a learned potential, at 300 K with vibrations, on a structure that the potential relaxed and DFT didn't gives Mg2CoMoO6 (space group R3) a finite-temperature volume V at room temperature (MLIP, vibrations included) of 10.57 Å³/atom.

r²SCAN+rVV10 gives K2ZnPb (space group Cmcm) an E_f of -0.19 eV per atom.

isotropic Eliashberg theory in PBEsol predicts that LaRhIr2Ga2 (space group Cmmm) has a superconducting transition temperature from isotropic Eliashberg theory of 4.4 K.

r²SCAN+rVV10 gives Cd3In2Te6 (space group Cm) an E_f of -0.47 eV per atom.

r²SCAN+rVV10 gives K2TeS2 (space group Imm2) a lowest zone-center optical phonon frequency of 71 1/cm, a top of the phonon spectrum at Γ with the LO–TO correction applied of 322 1/cm and an average frequency ω_avg of the polar lattice vibrations of 128 1/cm.

PBEsol, Reuss's bound at 300 K gives TiP-type zirconium monoarsenide a BR (300 K, PBEsol) of 125 GPa.

PBEsol, at 300 K with vibrations predicts that BaOs4Sb12 (space group Im-3) has an atomic volume at room temperature with phonon contributions (PBEsol) of 24.15 Å³/atom.

rev-vdW-DF2 gives NbCl3 (niobium(III) chloride) (space group P-62m) a maximum local magnetic moment of 0.51 μB, a saturation magnetisation μ_0M_s of 0.00 T and an energy change from FM to the most stable non-FM ordering of -14 meV per magnetic atom.